First-principles data

Compound; Space group; System; Functional; Work function [eV]
ScNi4As2; P42/mnm; (2 0 1) slab, nonmagnetic calculation; DFT-r2SCAN; 4.45
HfCuSi2; P4/nmm; (1 1 2) slab; DFT-r2SCAN; 4.47
ThCr2Si2-type LaCo2Si2; I4/mmm; (105) surface; DFT-r2SCAN; 3.22
ZrTi2; P6/mmm; (20-21) slab; DFT-r2SCAN; 3.20